DFT results

[DFT-PBEsol] HfV2N (P4/nmm): frequency of the lowest Γ-point optical mode (negative values denote imaginary frequencies) = 90.25 cm^-1, phonon-limited in-plane resistivity ρab at 300 K = 39.98 μΩ·cm, c-axis resistivity due to electron-phonon scattering at 300 K = 83.55 μΩ·cm, e-ph coupling constant = 0.669, mean free path le of conduction electrons at 300 K = 2.734 nm
[DFT-PBEsol] rubidium thallium potassium hydride (Rb2TlKH4) (Cmmm): frequency of the lowest Γ-point optical mode (negative values denote imaginary frequencies) = -257.5 cm^-1, average ε∞ = 4.403, long-wavelength refractive index n∞ averaged over polarisation directions = 2.098
[DFT (r2SCAN)] lithium magnesium tin selenide (Li2MgSnSe4) (P2/m): frequency of the lowest Γ-point optical mode (negative values denote imaginary frequencies) = 63.59 cm^-1
[PET-MAD-S 1.6 (machine-learned potential)] Ti-Zn-Pb compound Ti2ZnPb (P4/mmm), on the lattice of Ti2ZnGa: frequency of the lowest Γ-point optical mode (negative values denote imaginary frequencies) = 161.5 cm^-1
[DFT (r2SCAN)] potassium gold selenide (KAuSe2) (P4/mbm), -1% biaxial strain in the (100) plane: frequency of the lowest Γ-point optical mode (negative values denote imaginary frequencies) = 21.26 cm^-1, average ε∞ = 7.096, long-wavelength refractive index n∞ averaged over polarisation directions = 2.664
[MACE-MPA-0 (machine-learned potential)] InAl2B2As5 (R3m): frequency of the lowest Γ-point optical mode (negative values denote imaginary frequencies) = 35.42 cm^-1
[EAM (force field)] Ti-Ni compound Ti2Ni3 (C2/m), on the lattice of Ti2Pt3: frequency of the lowest Γ-point optical mode (negative values denote imaginary frequencies) = 101.0 cm^-1
[PET-OMAD-S (machine-learned potential)] BaTiAs2O8 (P-3m1): frequency of the lowest Γ-point optical mode (negative values denote imaginary frequencies) = -106.5 cm^-1
[MACE-MPA-0 (machine-learned potential)] PdF3 (palladium(II,IV) fluoride) (R-3c): frequency of the lowest Γ-point optical mode (negative values denote imaginary frequencies) = 93.99 cm^-1
[DFT (LDA)] SnGe3C2 (Cm): frequency of the lowest Γ-point optical mode (negative values denote imaginary frequencies) = 78.63 cm^-1
[DFT-PBEsol] Li3MoO3F3 (R3): frequency of the lowest Γ-point optical mode (negative values denote imaginary frequencies) = 153.7 cm^-1, average ε∞ = 3.002, long-wavelength refractive index n∞ averaged over polarisation directions = 1.733, refractive index difference ne − no = -0.138
[PET-OMat-S (machine-learned potential)] Cs2TeS2 (Cmc2_1): frequency of the lowest Γ-point optical mode (negative values denote imaginary frequencies) = 30.14 cm^-1